Computed values

HfNbCSn, film with its surfaces parallel to the (10-10) planes, ~8 Å thick, outermost Sn replaced by Pb by LDA => calculated bandgap energy 0.0 eV